{"formula": "K2HfO3", "sg": "P63/mcm", "xc": "HSE06", "calculated least direct gap [eV]": 5.77, "calculated band gap with spin-orbit coupling [eV]": 5.76}
{"formula": "Hg₂SnSiP₄", "sg": "I-4", "xc": "HSE06", "calculated least direct gap [eV]": 1.25}
{"formula": "lead-tin yellow type I (Pb₂SnO₄)", "sg": "P4₂/mbc", "xc": "HSE06", "calculated least direct gap [eV]": 3.31, "calculated band gap with spin-orbit coupling [eV]": 3.09}
{"formula": "BaSm₂PtO₅", "sg": "P4/mbm", "xc": "HSE06", "remark": "4f levels left out", "calculated least direct gap [eV]": 4.01}
{"formula": "CsLuCdTe₃", "sg": "Cmcm", "xc": "HSE06", "calculated least direct gap [eV]": 2.30, "calculated band gap with spin-orbit coupling [eV]": 1.97}
{"formula": "Sr₂NiMoO₆", "sg": "C2/m", "xc": "HSE06", "calculated least direct gap [eV]": 3.61, "density [g/cm³]": 5.84, "energy above competing phases [meV/atom]": -6}
{"formula": "Ca₂CeO₄", "sg": "Pbam", "xc": "HSE06", "calculated least direct gap [eV]": 4.17, "calculated band gap with spin-orbit coupling [eV]": 3.99}
{"formula": "La4ReSi5O18", "sg": "P1", "xc": "HSE06", "calculated least direct gap [eV]": 2.85}
{"formula": "PdN₆O₁₄", "sg": "P2₁/c", "xc": "HSE06", "calculated least direct gap [eV]": 2.10, "calculated band gap with spin-orbit coupling [eV]": 2.04}
{"formula": "BiScO4", "sg": "Cmmm", "xc": "HSE06", "calculated least direct gap [eV]": 1.93, "calculated band gap with spin-orbit coupling [eV]": 1.98, "density [g/cm³]": 6.91, "energy above competing phases [meV/atom]": 50}
{"formula": "PbZrS₃", "sg": "Pnma", "xc": "HSE06", "calculated least direct gap [eV]": 2.02, "calculated band gap with spin-orbit coupling [eV]": 2.00}
{"formula": "AgIn₃P₂Te₂", "sg": "P-4m2", "xc": "HSE06", "calculated least direct gap [eV]": 0.68, "calculated band gap with spin-orbit coupling [eV]": 0.53}